(010) ordered Rb0.5K0.5Au surface [Amm2], d_slab = 14.1 Å by DFT-PBEsol -> E_surf 0.3 J/m2
(100) AuSbS2 surface [P-1], d_slab = 10.7 Å by r2SCAN+SOC (remark: doubtful: it includes the strain energy of another functional's geometry) -> E_surf 0.2 J/m2